Relaxed structures from a DFT study of interstitial F at the Σ11 (113)[1-10] symmetric tilt grain boundary in fluorite CoSi2

They can include metastable forms and reference structures, such as a clean host or a free molecule. Learned potentials proposed many of the starting structures, and made any amorphous part.

A periodic cell (60 Co, 1 F and 120 Si atoms), relaxed in r2SCAN with the first 26 atoms held:
181
Lattice="9.3966 6.233 0 -5.638 6.233 0 0 0 24.167" pbc="T T T"
Si -1.751 3.025 0.036
Si 1.753 2.995 0.038
Si 3.632 9.229 0.038
Si 0.128 9.258 0.036
Si -3.774 4.719 1.103
Si 3.744 4.719 1.103
Si 0.012 4.784 1.135
Si 1.891 11.017 1.135
Si -1.89 6.442 1.382
Si 5.627 6.442 1.382
Si 0.009 0.153 1.489
Si 1.889 6.386 1.489
Si 1.903 6.186 22.574
Si 3.783 12.419 22.574
Si -1.891 6.326 22.694
Si 5.626 6.326 22.694
Co -0.003 2.228 22.853
Co 1.876 8.461 22.853
Si -3.765 4.527 23.04
Si 3.752 4.527 23.04
Si -0.001 4.692 23.037
Si 1.878 10.925 23.037
Co -3.831 6.83 24.094
Co 3.687 6.83 24.094
Co 0.06 6.886 24.142
Co 7.578 6.886 24.142
Co -1.869 4.114 2.043
Co 5.644 4.105 2.031
Co 1.867 4.044 2.064
Co 3.746 10.273 2.055
Si 1.89 1.762 2.296
Si -0.01 8.03 2.295
Si 3.759 7.996 2.299
Si 7.517 8.031 2.287
Si -0.011 3.492 3.3
Si 3.772 3.479 3.28
Si 1.864 9.71 3.294
Si 5.642 9.723 3.28
Co 0.001 1.202 3.469
Co -1.878 7.424 3.483
Co 1.865 7.427 3.49
Co 5.649 7.443 3.462
Si 5.647 5.196 4.047
Si 3.747 11.42 4.045
Si -1.873 5.182 4.076
Si 1.874 5.176 4.066
Si 3.764 6.866 4.708
Si -3.761 6.876 4.758
Si -0.003 6.86 4.758
Si 7.513 6.878 4.754
Co -3.786 4.631 5.257
Co 0.003 4.577 5.349
Co 3.785 4.63 5.252
Co 1.874 10.862 5.271
Si 0.002 2.255 5.49
Si 5.645 8.542 5.559
Si -1.89 8.55 5.568
Si 1.878 8.551 5.562
Si -1.964 4.055 6.405
Si 1.969 4.056 6.42
Si 3.747 10.249 6.432
Si 5.635 4.057 6.456
Co 3.764 7.927 6.726
Co 1.832 1.773 6.807
Co -0.013 8.007 6.756
Co 7.569 8.015 6.795
Si -3.749 5.709 7.278
Si 3.731 5.694 7.293
Si 7.514 5.71 7.274
Si 0.015 5.82 7.257
Co 0.006 3.435 7.658
Si -0.003 1.047 7.991
Si -1.877 7.396 7.97
Si 1.877 7.394 7.96
Si 5.635 7.393 7.955
Co -1.794 5.108 8.513
Co 5.601 5.162 8.534
Co 3.77 11.33 8.521
Co 1.808 5.101 8.553
Si 3.767 9.035 8.671
Si -1.982 2.847 8.797
Si 1.983 2.854 8.821
Si -0.008 9.107 8.754
Si -3.668 4.571 9.7
Si 1.795 10.798 9.675
Si 3.76 4.562 9.778
Si -0.013 4.632 9.912
Co 0 2.306 9.958
Co -1.867 8.466 10.02
Co 1.917 8.513 9.981
Co 5.594 8.494 10.009
Si 9.366 6.235 10.497
Si -1.87 6.139 10.609
Si 5.665 6.142 10.605
Si 1.87 6.198 10.581
Co 3.748 10.174 10.771
Si 1.873 1.469 10.906
Si 3.755 7.772 10.941
Si 7.504 7.868 10.942
Si 0.034 7.915 10.954
Co -3.852 5.541 11.999
Co 7.603 5.619 12.005
Si 0.181 3.247 12.064
Si 3.68 3.249 12.068
F 1.895 3.884 12.062
Co 3.846 5.736 12.052
Co -0.049 5.785 12.063
Si 5.531 9.437 12.118
Si 1.954 9.466 12.111
Si 1.867 1.424 13.17
Si -0.002 7.836 13.198
Si 3.767 7.757 13.236
Si 7.537 7.778 13.173
Si -1.892 6.081 13.486
Si 5.686 6.078 13.498
Si 1.865 6.151 13.541
Si 3.752 12.331 13.56
Co 0.014 2.219 14.097
Co -1.906 8.427 14.101
Co 1.894 8.448 14.145
Co 5.652 8.398 14.132
Si -0.009 4.516 14.323
Si 3.769 4.503 14.332
Si -3.751 4.463 14.36
Si 1.881 10.728 14.368
Si 1.879 2.785 15.341
Si -1.866 2.781 15.352
Si -0.016 9.012 15.365
Si 3.778 9.006 15.385
Co -1.882 5.06 15.533
Co 1.881 5.062 15.539
Co 5.638 5.054 15.543
Co 3.769 11.286 15.561
Si 0.005 1.077 16.111
Si -1.878 7.307 16.116
Si 1.882 7.304 16.133
Si 5.639 7.298 16.142
Si -3.751 5.604 16.829
Si -0.002 5.615 16.792
Si 3.762 5.601 16.82
Si 7.521 5.613 16.808
Co 1.882 1.63 17.323
Co -0.001 7.864 17.334
Co 7.525 7.865 17.328
Co 3.762 7.855 17.35
Si -1.883 3.94 17.624
Si 1.885 3.937 17.616
Si 5.634 3.939 17.633
Si 3.767 10.165 17.638
Si 0.006 2.202 18.507
Si -1.879 8.427 18.519
Si 1.879 8.432 18.517
Si 5.647 8.427 18.525
Co -3.755 4.493 18.848
Co 0.003 4.512 18.8
Co 3.759 4.492 18.845
Co 1.882 10.742 18.809
Si 3.753 6.747 19.337
Si -3.765 6.752 19.321
Si 0.006 6.754 19.328
Si 7.528 6.754 19.325
Si -1.87 5.06 20.037
Si 1.874 5.059 20.032
Si 5.645 5.06 20.038
Si 3.757 11.294 20.038
Co 0.004 1.078 20.587
Co -1.879 7.297 20.586
Co 1.879 7.306 20.592
Co 5.644 7.295 20.589
Si -0.006 3.394 20.753
Si 3.763 3.354 20.82
Si 1.873 9.624 20.759
Si 5.645 9.587 20.822
Si 1.952 1.625 21.766
Si -0.08 7.881 21.78
Si 3.832 7.859 21.764
Si 7.439 7.881 21.783
Co 1.849 3.911 22.08
Co -1.853 3.962 22.095
Co 5.663 3.961 22.094
Co 3.729 10.143 22.08

A periodic cell (60 Co and 120 Si atoms), relaxed in r2SCAN with the first 26 atoms held:
180
Lattice="9.3966 6.233 0 -5.638 6.233 0 0 0 24.167" pbc="T T T"
Si -1.751 3.025 0.036
Si 1.753 2.995 0.038
Si 3.632 9.229 0.038
Si 0.128 9.258 0.036
Si -3.774 4.719 1.103
Si 3.744 4.719 1.103
Si 0.012 4.784 1.135
Si 1.891 11.017 1.135
Si -1.89 6.442 1.382
Si 5.627 6.442 1.382
Si 0.009 0.153 1.489
Si 1.889 6.386 1.489
Si 1.903 6.186 22.574
Si 3.783 12.419 22.574
Si -1.891 6.326 22.694
Si 5.626 6.326 22.694
Co -0.003 2.228 22.853
Co 1.876 8.461 22.853
Si -3.765 4.527 23.04
Si 3.752 4.527 23.04
Si -0.001 4.692 23.037
Si 1.878 10.925 23.037
Co -3.831 6.83 24.094
Co 3.687 6.83 24.094
Co 0.06 6.886 24.142
Co 7.578 6.886 24.142
Co -1.869 4.114 2.042
Co 5.644 4.105 2.031
Co 1.867 4.045 2.064
Co 3.746 10.273 2.055
Si 1.889 1.762 2.295
Si -0.008 8.03 2.294
Si 3.759 7.996 2.298
Si 7.516 8.031 2.286
Si -0.011 3.492 3.297
Si 3.772 3.48 3.278
Si 1.865 9.712 3.295
Si 5.642 9.723 3.279
Co -0.001 1.202 3.468
Co -1.877 7.425 3.482
Co 1.868 7.428 3.491
Co 5.648 7.443 3.463
Si 5.649 5.197 4.047
Si 3.746 11.42 4.045
Si -1.874 5.184 4.072
Si 1.876 5.178 4.064
Si 3.765 6.869 4.714
Si -3.762 6.876 4.751
Si -0.002 6.862 4.755
Si 7.512 6.879 4.755
Co -3.786 4.632 5.254
Co 0.002 4.58 5.342
Co 3.788 4.632 5.251
Co 1.874 10.862 5.272
Si -0.001 2.257 5.487
Si 5.643 8.543 5.559
Si -1.885 8.552 5.563
Si 1.883 8.552 5.563
Si -1.965 4.059 6.402
Si 1.97 4.058 6.41
Si 3.748 10.253 6.437
Si 5.636 4.058 6.458
Co 3.767 7.933 6.735
Co 1.833 1.775 6.794
Co -0.007 8.008 6.754
Co 7.563 8.019 6.795
Si -3.751 5.712 7.271
Si 3.738 5.696 7.291
Si 7.513 5.713 7.274
Si 0.016 5.821 7.253
Co 0.003 3.441 7.647
Si -0.002 1.055 7.98
Si -1.875 7.393 7.956
Si 1.882 7.392 7.964
Si 5.634 7.395 7.969
Co -1.801 5.113 8.512
Co 1.815 5.097 8.541
Co 5.607 5.16 8.541
Co 3.772 11.342 8.519
Si 3.764 9.039 8.686
Si -2 2.852 8.791
Si 1.996 2.851 8.793
Si 0.011 9.101 8.755
Si -3.67 4.588 9.702
Si 1.799 10.794 9.678
Si 3.754 4.54 9.767
Co -0.009 2.323 9.934
Si -0.004 4.633 9.896
Co -1.847 8.449 10.003
Co 1.923 8.494 10.004
Co 5.586 8.498 10.036
Si -0.014 0.041 10.494
Si -1.878 6.142 10.618
Si 1.887 6.123 10.601
Si 5.65 6.12 10.62
Co 3.751 10.225 10.771
Si 1.872 1.624 10.919
Si 7.505 7.881 10.939
Si 3.752 7.739 10.968
Si 0.042 7.87 10.954
Co 3.774 5.569 12.048
Co -3.851 5.658 11.993
Co 7.605 5.658 12.014
Si -0.013 3.235 12.066
Si 3.812 3.198 12.069
Co 0.001 5.658 12.074
Si 2.026 9.456 12.118
Si 5.472 9.466 12.122
Si 1.865 1.565 13.17
Si 3.76 7.689 13.23
Si 0.002 7.778 13.201
Si 7.537 7.786 13.18
Si -1.905 6.08 13.475
Si 1.878 6.064 13.523
Si 5.673 6.05 13.486
Si 3.763 12.366 13.564
Co 0.004 2.237 14.126
Co -1.891 8.406 14.118
Co 1.891 8.415 14.132
Co 5.641 8.4 14.112
Si -0.002 4.519 14.345
Si 3.756 4.473 14.347
Si -3.754 4.473 14.359
Si 1.884 10.71 14.363
Si -1.889 2.781 15.36
Si 1.886 2.779 15.366
Si 0 8.999 15.364
Si 3.77 9 15.371
Co 5.64 5.044 15.538
Co -1.89 5.063 15.532
Co 3.768 11.286 15.549
Co 1.885 5.052 15.561
Si 0.003 1.073 16.119
Si -1.879 7.301 16.133
Si 1.882 7.297 16.138
Si 5.638 7.293 16.131
Si -3.757 5.602 16.832
Si -0.005 5.611 16.798
Si 3.768 5.598 16.825
Si 7.52 5.609 16.804
Co 1.88 1.624 17.336
Co 0 7.861 17.338
Co 3.764 7.856 17.343
Co 7.52 7.862 17.328
Si -1.885 3.938 17.626
Si 1.885 3.932 17.632
Si 5.634 3.934 17.631
Si 3.766 10.164 17.631
Si 0.001 2.2 18.511
Si -1.878 8.425 18.524
Si 1.881 8.43 18.515
Si 5.645 8.424 18.525
Co -3.757 4.49 18.848
Co -0.001 4.509 18.805
Co 3.761 4.49 18.849
Co 1.882 10.741 18.806
Si -3.766 6.748 19.33
Si 3.754 6.746 19.333
Si 0.007 6.751 19.331
Si 7.526 6.752 19.327
Si -1.872 5.058 20.04
Si 1.874 5.059 20.034
Si 5.647 5.058 20.038
Si 3.755 11.292 20.037
Co 0.001 1.075 20.589
Co -1.878 7.295 20.589
Co 1.881 7.306 20.591
Co 5.643 7.294 20.589
Si -0.007 3.392 20.756
Si 3.764 3.353 20.822
Si 1.874 9.625 20.758
Si 5.644 9.585 20.822
Si 1.952 1.625 21.766
Si -0.079 7.881 21.781
Si 3.832 7.859 21.765
Si 7.438 7.88 21.783
Co 1.849 3.911 22.08
Co -1.854 3.961 22.096
Co 5.663 3.961 22.094
Co 3.729 10.143 22.08

A slab (60 Co, 1 F and 120 Si atoms, net moment 0.2 μB), relaxed in r2SCAN with the first 26 atoms held:
181
Lattice="9.3966 6.233 0 -5.638 6.233 0 0 0 36.9" pbc="T T F"
Si 1.898 6.158 16.86
Si 3.777 12.391 16.86
Si -1.894 6.297 16.988
Si 5.623 6.297 16.988
Co -0.006 2.196 17.152
Co 1.874 8.429 17.152
Si -3.769 4.502 17.34
Si 3.748 4.502 17.34
Si -0.004 4.662 17.339
Si 1.875 10.895 17.339
Co -3.834 6.801 18.39
Co 3.683 6.801 18.39
Co 0.057 6.857 18.439
Co 7.574 6.857 18.439
Si -1.757 2.994 18.504
Si 1.75 2.966 18.503
Si 0.123 9.226 18.504
Si 3.63 9.199 18.503
Si -3.775 4.689 19.567
Si 3.742 4.689 19.567
Si 0.009 4.753 19.599
Si 1.889 10.986 19.599
Si -1.894 6.41 19.857
Si 5.624 6.41 19.857
Si 0.006 0.122 19.954
Si 1.886 6.355 19.954
Si -0.046 3.308 6.503
Si 1.834 9.541 6.503
Co 0.043 5.592 6.836
Co 7.56 5.592 6.836
Si 0.107 7.9 7.226
Si 7.625 7.9 7.226
Si 1.733 1.738 7.259
Si 3.613 7.971 7.258
Si -1.783 6.137 7.972
Si 5.734 6.137 7.973
Si -5.604 6.228 7.971
Si 1.913 6.227 7.971
Co -1.922 8.365 8.243
Co 5.595 8.365 8.243
Co -0.018 2.237 8.615
Co 1.861 8.47 8.615
Si -3.781 4.382 8.699
Si 3.736 4.382 8.699
Si 0.026 4.478 8.771
Si 1.905 10.71 8.771
Si -1.976 2.722 9.588
Si 1.93 2.734 9.623
Si -0.097 8.955 9.588
Si 3.809 8.967 9.623
Co -1.923 5.003 9.905
Co 1.917 5.003 9.946
Co 5.594 5.003 9.905
Co 3.797 11.236 9.946
Si -1.897 7.275 10.334
Si 5.62 7.275 10.334
Si -0.006 0.995 10.457
Si 1.873 7.228 10.457
Si -0.017 5.571 11.12
Si 7.501 5.571 11.12
Si -3.75 5.572 11.176
Si 3.767 5.572 11.176
Co 1.9 1.593 11.616
Co -0.039 7.818 11.599
Co 3.779 7.826 11.616
Co 7.478 7.818 11.598
Si -1.896 3.873 11.955
Si 1.89 3.88 11.966
Si 5.621 3.873 11.955
Si 3.769 10.113 11.966
Si -0.014 2.16 12.794
Si -1.883 8.397 12.834
Si 1.866 8.393 12.794
Si 5.634 8.397 12.834
Co -0.008 4.466 13.11
Co 1.871 10.7 13.11
Co -3.758 4.452 13.177
Co 3.759 4.452 13.177
Si -3.767 6.714 13.621
Si 0 6.715 13.613
Si 3.751 6.714 13.621
Si 7.517 6.715 13.613
Si -1.875 5.024 14.346
Si 1.865 5.026 14.338
Si 5.642 5.024 14.346
Si 3.744 11.259 14.338
Co -0.007 1.048 14.874
Co -1.88 7.261 14.885
Co 1.873 7.281 14.874
Co 5.637 7.261 14.885
Si 3.762 3.315 15.135
Si -0.011 3.357 15.059
Si 5.642 9.548 15.136
Si 1.868 9.59 15.059
Si 1.946 1.595 16.057
Si 3.825 7.828 16.057
Si -0.081 7.85 16.075
Si 7.436 7.85 16.075
Co -1.856 3.929 16.399
Co 1.845 3.879 16.38
Co 5.661 3.929 16.399
Co 3.724 10.113 16.38
Co 1.869 4.016 20.517
Co -1.876 4.079 20.499
Co 5.641 4.078 20.497
Co 3.748 10.249 20.517
Si 1.881 1.737 20.76
Si -0.007 7.999 20.757
Si 3.757 7.972 20.76
Si 7.515 8 20.758
Si -0.012 3.45 21.744
Si 3.765 3.458 21.744
Si 1.865 9.686 21.746
Si 5.644 9.691 21.741
Co -1.881 7.415 21.933
Co 5.638 7.414 21.927
Co 0.001 1.18 21.952
Co 1.873 7.414 21.951
Si -1.886 5.172 22.521
Si 1.878 5.165 22.508
Si 5.63 5.171 22.516
Si 3.755 11.396 22.51
Si 3.76 6.848 23.194
Si -3.755 6.853 23.216
Si -0.008 6.863 23.228
Si 7.513 6.858 23.215
Co -3.764 4.592 23.719
Co 0.002 4.6 23.7
Co 3.754 4.594 23.72
Co 1.873 10.832 23.707
Si 0.002 2.299 24.021
Si -1.89 8.523 24.031
Si 1.863 8.531 24.018
Si 5.63 8.52 24.023
Si -1.873 4.022 24.882
Si 1.872 4.008 24.884
Si 5.639 4.03 24.892
Si 3.749 10.243 24.878
Co 1.862 1.712 25.247
Co 3.729 7.935 25.21
Co 7.532 7.969 25.227
Co -0.001 7.981 25.252
Si -3.77 5.706 25.702
Si 0.029 5.726 25.673
Si 3.746 5.706 25.703
Si 7.542 5.725 25.68
Si 5.637 7.397 26.407
Si -0.019 1.172 26.5
Si -1.883 7.423 26.46
Si 1.865 7.394 26.487
Co 1.843 5.119 26.936
Co -1.823 5.183 26.888
Co 5.689 5.165 26.925
Co 3.723 11.366 26.936
Si 3.716 9.062 27.15
Si 1.859 2.814 27.2
Si -1.871 2.876 27.216
Si 0.003 9.11 27.235
Si -3.685 4.598 27.997
Si 3.813 4.609 27.987
Si 1.826 10.784 28.144
Si -0.07 4.559 28.163
Co 5.59 8.588 28.321
Co 1.879 8.538 28.537
Co -1.896 8.57 28.499
Co -0.038 2.31 28.556
Si -0.004 0.058 28.931
Si -1.888 6.274 28.935
Si 1.831 6.272 28.95
Si 5.661 6.318 28.968
Co 1.925 3.945 29.221
Co 3.798 10.188 29.211
Si -0.025 7.983 29.484
Si 3.813 7.931 29.632
Si 7.404 8.037 29.558
Si 1.851 1.671 29.666
Co 3.73 5.685 29.939
Co -3.777 5.661 29.961
Si 5.803 9.712 30.412
Si 3.81 3.549 30.477
F 3.917 2.928 31.954

A slab (60 Co, 1 F and 120 Si atoms, net moment 1.6 μB), relaxed in r2SCAN with the first 26 atoms held:
181
Lattice="9.3966 6.233 0 -5.638 6.233 0 0 0 36.9" pbc="T T F"
Si 1.898 6.158 16.86
Si 3.777 12.391 16.86
Si -1.894 6.297 16.988
Si 5.623 6.297 16.988
Co -0.006 2.196 17.152
Co 1.874 8.429 17.152
Si -3.769 4.502 17.34
Si 3.748 4.502 17.34
Si -0.004 4.662 17.339
Si 1.875 10.895 17.339
Co -3.834 6.801 18.39
Co 3.683 6.801 18.39
Co 0.057 6.857 18.439
Co 7.574 6.857 18.439
Si -1.757 2.994 18.504
Si 1.75 2.966 18.503
Si 0.123 9.226 18.504
Si 3.63 9.199 18.503
Si -3.775 4.689 19.567
Si 3.742 4.689 19.567
Si 0.009 4.753 19.599
Si 1.889 10.986 19.599
Si -1.894 6.41 19.857
Si 5.624 6.41 19.857
Si 0.006 0.122 19.954
Si 1.886 6.355 19.954
Si -0.046 3.308 6.503
Si 1.834 9.541 6.503
Co 0.043 5.592 6.836
Co 7.561 5.592 6.836
Si 0.107 7.9 7.226
Si 7.625 7.9 7.226
Si 1.733 1.738 7.259
Si 3.612 7.971 7.258
Si -1.784 6.137 7.972
Si 5.735 6.137 7.973
Si -5.604 6.228 7.972
Si 1.913 6.227 7.971
Co -1.922 8.365 8.243
Co 5.595 8.365 8.243
Co -0.019 2.237 8.616
Co 1.861 8.47 8.615
Si -3.781 4.382 8.699
Si 3.736 4.382 8.699
Si 0.026 4.478 8.771
Si 1.906 10.71 8.771
Si -1.977 2.723 9.588
Si 1.931 2.734 9.623
Si -0.097 8.956 9.588
Si 3.809 8.967 9.623
Co -1.923 5.003 9.906
Co 1.917 5.003 9.946
Co 5.594 5.003 9.905
Co 3.797 11.236 9.946
Si -1.897 7.275 10.334
Si 5.62 7.275 10.334
Si -0.006 0.995 10.457
Si 1.873 7.229 10.457
Si -0.017 5.571 11.121
Si 7.501 5.571 11.12
Si -3.75 5.572 11.176
Si 3.767 5.572 11.176
Co 1.9 1.593 11.616
Co -0.039 7.819 11.599
Co 3.779 7.826 11.616
Co 7.478 7.818 11.598
Si -1.896 3.873 11.956
Si 1.89 3.88 11.966
Si 5.621 3.874 11.955
Si 3.769 10.113 11.966
Si -0.014 2.16 12.794
Si -1.883 8.397 12.834
Si 1.866 8.394 12.794
Si 5.634 8.397 12.834
Co -0.008 4.467 13.11
Co 1.871 10.7 13.11
Co -3.758 4.453 13.177
Co 3.759 4.452 13.177
Si -3.767 6.714 13.621
Si 0 6.716 13.613
Si 3.75 6.714 13.621
Si 7.517 6.715 13.613
Si -1.876 5.024 14.346
Si 1.865 5.026 14.338
Si 5.642 5.024 14.346
Si 3.744 11.259 14.338
Co -0.007 1.048 14.874
Co -1.88 7.261 14.885
Co 1.873 7.281 14.874
Co 5.637 7.261 14.885
Si 3.762 3.315 15.136
Si -0.011 3.357 15.059
Si 5.642 9.548 15.135
Si 1.868 9.59 15.059
Si 1.945 1.595 16.057
Si 3.825 7.828 16.057
Si 7.436 7.85 16.075
Si -0.081 7.85 16.075
Co -1.856 3.929 16.399
Co 1.845 3.88 16.38
Co 5.661 3.929 16.399
Co 3.724 10.113 16.38
Co 1.869 4.015 20.516
Co -1.876 4.078 20.498
Co 5.641 4.077 20.497
Co 3.748 10.249 20.518
Si 1.88 1.737 20.76
Si -0.007 7.999 20.758
Si 3.757 7.972 20.761
Si 7.515 7.999 20.76
Si -0.011 3.447 21.742
Si 3.765 3.456 21.742
Si 1.865 9.687 21.748
Si 5.643 9.691 21.742
Co -1.883 7.414 21.933
Co 5.638 7.414 21.927
Co 0.002 1.178 21.956
Co 1.873 7.414 21.951
Si -1.889 5.171 22.519
Si 1.88 5.164 22.507
Si 5.632 5.172 22.516
Si 3.753 11.395 22.51
Si 3.76 6.847 23.197
Si -3.755 6.852 23.22
Si -0.008 6.859 23.225
Si 7.513 6.859 23.218
Co -3.768 4.592 23.72
Co 0.001 4.596 23.692
Co 3.758 4.592 23.717
Co 1.873 10.834 23.708
Si 0.005 2.297 24.026
Si -1.89 8.522 24.033
Si 1.865 8.533 24.018
Si 5.629 8.521 24.024
Si -1.873 4.018 24.873
Si 1.872 4.001 24.875
Si 5.64 4.027 24.898
Si 3.746 10.244 24.886
Co 3.73 7.935 25.213
Co -0.001 7.978 25.246
Co 7.53 7.971 25.232
Co 1.867 1.71 25.256
Si -3.78 5.708 25.701
Si 0.029 5.72 25.668
Si 3.749 5.701 25.705
Si 7.536 5.727 25.683
Si 5.633 7.408 26.416
Si -0.019 1.179 26.504
Si -1.872 7.428 26.485
Si 1.862 7.39 26.48
Co 1.854 5.104 26.909
Co -1.834 5.179 26.867
Co 5.684 5.172 26.927
Co 3.712 11.372 26.945
Si 1.887 2.808 27.212
Si -1.873 2.882 27.219
Si 0.007 9.111 27.23
Si 3.696 9.067 27.16
Si -3.691 4.622 28.002
Si 3.821 4.597 28.03
Si -0.083 4.593 28.168
Si 1.811 10.767 28.156
Co 5.577 8.615 28.331
Co 1.833 8.523 28.539
Co -1.833 8.557 28.545
Co -0.028 2.322 28.558
Si 0.003 0.079 28.933
Si -1.888 6.279 28.899
Si 1.864 6.292 28.855
Si 5.619 6.356 28.926
Co 1.89 3.968 29.204
Co 3.788 10.214 29.227
Si 7.402 8.05 29.553
Si 1.88 1.702 29.706
Si -0.006 7.965 29.682
Si 3.792 7.966 29.652
Co -3.772 5.691 29.967
Co 3.694 5.75 29.96
Si 5.819 9.747 30.409
Si 3.796 3.608 30.462
F 0.094 7.582 31.246

A slab (60 Co, 1 F and 120 Si atoms, net moment 0.6 μB), relaxed in r2SCAN with the first 26 atoms held:
181
Lattice="9.3966 6.233 0 -5.638 6.233 0 0 0 36.9" pbc="T T F"
Si 1.898 6.158 16.86
Si 3.777 12.391 16.86
Si -1.894 6.297 16.988
Si 5.623 6.297 16.988
Co -0.006 2.196 17.152
Co 1.874 8.429 17.152
Si -3.769 4.502 17.34
Si 3.748 4.502 17.34
Si -0.004 4.662 17.339
Si 1.875 10.895 17.339
Co -3.834 6.801 18.39
Co 3.683 6.801 18.39
Co 0.057 6.857 18.439
Co 7.574 6.857 18.439
Si -1.757 2.994 18.504
Si 1.75 2.966 18.503
Si 0.123 9.226 18.504
Si 3.63 9.199 18.503
Si -3.775 4.689 19.567
Si 3.742 4.689 19.567
Si 0.009 4.753 19.599
Si 1.889 10.986 19.599
Si -1.894 6.41 19.857
Si 5.624 6.41 19.857
Si 0.006 0.122 19.954
Si 1.886 6.355 19.954
Si -0.046 3.308 6.503
Si 1.834 9.541 6.503
Co 0.043 5.592 6.836
Co 7.561 5.592 6.836
Si 0.108 7.9 7.226
Si 7.625 7.9 7.226
Si 1.734 1.738 7.259
Si 3.613 7.97 7.259
Si -1.783 6.136 7.973
Si 5.735 6.137 7.973
Si -5.604 6.227 7.971
Si 1.913 6.227 7.971
Co -1.922 8.364 8.243
Co 5.595 8.365 8.243
Co -0.018 2.236 8.615
Co 1.861 8.469 8.615
Si -3.781 4.382 8.699
Si 3.736 4.381 8.7
Si 0.026 4.477 8.771
Si 1.906 10.71 8.771
Si -1.976 2.722 9.588
Si 1.93 2.733 9.624
Si -0.096 8.955 9.589
Si 3.81 8.967 9.624
Co -1.923 5.003 9.906
Co 1.917 5.003 9.946
Co 5.594 5.003 9.905
Co 3.797 11.236 9.946
Si -1.896 7.275 10.335
Si 5.621 7.275 10.335
Si -0.006 0.995 10.457
Si 1.873 7.228 10.457
Si -0.017 5.57 11.121
Si 7.501 5.57 11.121
Si -3.75 5.571 11.177
Si 3.768 5.571 11.176
Co 1.9 1.592 11.617
Co -0.039 7.818 11.599
Co 3.779 7.825 11.616
Co 7.478 7.818 11.599
Si -1.896 3.873 11.956
Si 1.89 3.879 11.967
Si 5.622 3.873 11.955
Si 3.769 10.112 11.967
Si -0.014 2.16 12.794
Si -1.883 8.396 12.834
Si 1.866 8.393 12.794
Si 5.634 8.396 12.834
Co -0.008 4.466 13.111
Co 1.871 10.699 13.11
Co -3.758 4.452 13.177
Co 3.759 4.452 13.177
Si -3.767 6.714 13.621
Si 0 6.715 13.613
Si 3.751 6.714 13.621
Si 7.517 6.715 13.613
Si -1.875 5.024 14.347
Si 1.865 5.025 14.338
Si 5.642 5.024 14.346
Si 3.744 11.258 14.338
Co -0.007 1.048 14.874
Co -1.879 7.261 14.885
Co 1.873 7.281 14.874
Co 5.637 7.261 14.885
Si 3.762 3.314 15.136
Si -0.011 3.357 15.059
Si 5.642 9.547 15.136
Si 1.869 9.59 15.059
Si 1.946 1.595 16.057
Si 3.825 7.828 16.057
Si 7.436 7.849 16.075
Si -0.081 7.85 16.075
Co -1.856 3.929 16.401
Co 1.845 3.88 16.381
Co 5.661 3.929 16.4
Co 3.725 10.113 16.381
Co 1.867 4.016 20.526
Co -1.872 4.084 20.506
Co 5.641 4.076 20.493
Co 3.744 10.246 20.517
Si 1.886 1.735 20.762
Si -0.013 8.002 20.758
Si 3.752 7.971 20.765
Si 7.515 8.002 20.752
Si 3.772 3.453 21.74
Si 5.638 9.697 21.738
Si -0.012 3.46 21.751
Si 1.861 9.683 21.752
Co 0 1.174 21.936
Co 5.644 7.422 21.933
Co -1.88 7.405 21.957
Co 1.86 7.405 21.958
Si -1.881 5.166 22.526
Si 1.871 5.159 22.516
Si 5.643 5.179 22.5
Si 3.738 11.399 22.502
Si -3.762 6.862 23.235
Si -0.005 6.851 23.242
Si 3.759 6.851 23.182
Si 7.511 6.859 23.225
Co -3.796 4.612 23.707
Co 3.786 4.614 23.702
Co 1.866 10.842 23.719
Co 0.004 4.555 23.773
Si 0.007 2.239 23.952
Si -1.893 8.538 24.04
Si 1.863 8.538 24.022
Si 5.63 8.526 24.026
Si -1.965 4.027 24.825
Si 1.965 4.025 24.843
Si 5.636 4.054 24.908
Si 3.737 10.233 24.877
Co 3.737 7.918 25.2
Co 1.833 1.767 25.294
Co -0.015 8.024 25.256
Co 7.573 8.003 25.251
Si -3.761 5.72 25.703
Si 3.74 5.694 25.723
Si 7.521 5.718 25.707
Si 0.024 5.834 25.653
Co -0.007 3.431 26.089
Si 5.637 7.393 26.413
Si -0.012 1.066 26.513
Si -1.888 7.405 26.471
Si 1.87 7.388 26.482
Co -1.764 5.122 26.842
Co 1.786 5.079 26.899
Co 3.74 11.324 26.936
Co 5.636 5.163 26.96
Si 3.729 9.037 27.142
Si -1.957 2.844 27.28
Si -0.004 9.106 27.268
Si 1.931 2.825 27.35
Si -3.671 4.593 27.983
Si 3.721 4.544 28.052
Si 1.824 10.759 28.118
Co 5.561 8.578 28.344
Si 0.004 4.585 28.351
Co -0.053 2.296 28.475
Co 1.917 8.517 28.501
Co -1.87 8.476 28.557
Si -1.838 6.182 28.937
Si 1.912 6.223 28.913
Si -0.019 0.04 28.963
Si 5.706 6.327 28.974
Co 3.798 10.168 29.215
Si 1.849 1.608 29.517
Si 0.054 8.025 29.543
Si 3.783 7.91 29.65
Si 7.421 8.013 29.596
Co -3.756 5.631 29.94
Co 3.831 5.662 29.972
Si 4.105 3.524 30.432
Si 5.837 9.702 30.395
F 3.686 2.991 31.895
